Computed values

r2SCAN meta-GGA predicts that Ti₅Ni₃ in I4/mcm has a nearest neighbours (Ni–Ni) of 2.41 Å, a nearest neighbours (Ti–Ti) of 2.41 Å and a nearest neighbours (Ti–Ni) of 2.48 Å. r2SCAN meta-GGA gives CaNbNi₁₀ in Pmmm a formation energy of 0.0 eV per atom. r2SCAN+U predicts that FrNp₂O₆ in P1̄ has a magnetisation of 0.13 T. r2SCAN+rVV10 predicts that C₁₂H₆Cl₄ in C2/c has a mean Bader charge (C) of 0.04 e, a mean Bader charge (H) of 0.09 e and a mean Bader charge (Cl) of -0.25 e. r2SCAN meta-GGA predicts that ScMnCu₄Al₂ in P4/mmm has an electrons per atom (filled shells, Sc 3d) of 2.1, a band centre from the Fermi level (filled shells, Sc 3d) of -2.34 eV, an electrons per atom (filled shells, Mn 3d) of 5.6, a band centre from the Fermi level (filled shells, Mn 3d) of -3.06 eV, an electrons per atom (filled shells, Cu 3d) of 9.7 and a band centre from the Fermi level (filled shells, Cu 3d) of -3.57 eV. r2SCAN meta-GGA predicts that Mg₄Rh₃Pd in I4/mmm has a width of hyperbolic range of 0.00 eV and a mean interband ε2 from 800 to 2500 nm of 21. r2SCAN meta-GGA predicts that Cu₃Ag in C2/m has an electrons per atom (filled shells, Cu 3d) of 9.8, a band centre from the Fermi level (filled shells, Cu 3d) of -2.80 eV, an electrons per atom (filled shells, Ag 4d) of 9.8 and a band centre from the Fermi level (filled shells, Ag 4d) of -5.34 eV. r2SCAN+rVV10 gives VTeSe in C2/m (remark: metallic, and in good metals electrons carry most of the heat) a bulk over shear modulus of 2.34, a longitudinal sound speed of 3.00 km/s, a transverse sound speed of 1.56 km/s, a mean sound speed of 1.75 km/s, a Debye temperature of 181 K and a minimum lattice thermal conductivity of 0.41 W/(m K). r2SCAN meta-GGA gives Ti₂Ta₂NbC₅ in R3m a field gradient Vzz (Nb) of -0.38 ×10²¹ V/m², a field gradient's asymmetry (Nb) of 0.00, a quadrupole coupling size (Nb) of 2.95 MHz and a highest NQR line (Nb) of 0.492 MHz. r2SCAN meta-GGA predicts that ScPtAlSi in C2/m has a quadrupole coupling size (Al) of 3.08 MHz, a highest NQR line (Al) of 0.881 MHz, a field gradient Vzz (Si) of 1.92 ×10²¹ V/m² and a field gradient's asymmetry (Si) of 0.45. r2SCAN+U shifted to the HSE06 gap gives Mg₂VWO₆ in P1 a refractive index at long wavelengths of 2.35, an electronic permittivity of 5.53, a refractive index at 589 nm of 2.40, a birefringence at long wavelengths of 0.205, a birefringence at 589 nm of 0.505 and an onset of direct absorption at 1 per μm of 1.29 eV. r2SCAN+rVV10 predicts that chlorine in Cmce has an electron effective mass of 2.50 electron masses. r2SCAN+rVV10 shifted to the HSE06 gap predicts that CsLiNd₂S₄ in Cmcm has a refractive index at 589 nm (along a) of 2.41, a refractive index at 589 nm (along b) of 2.34 and a refractive index at 589 nm (along c) of 2.38. r2SCAN meta-GGA predicts that CaEu(CN₂)Br₂ in Cm has a hole mass (along a) of 36 m_e and a hole mass (along b) of 38 m_e. r2SCAN+rVV10 predicts that Nb₂PdSe₄S₂ in C2/m has an elastic constant (C44) of 20.3 GPa, an elastic constant (C55) of 17.4 GPa, an elastic constant (C66) of 9.9 GPa, an elastic constant (C15) of 2.0 GPa, an elastic constant (C25) of 3.9 GPa and an elastic constant (C35) of 20.6 GPa. r2SCAN+rVV10 predicts that RbIn₅I₆ in C2/m has a volume of 42 Å³ per atom.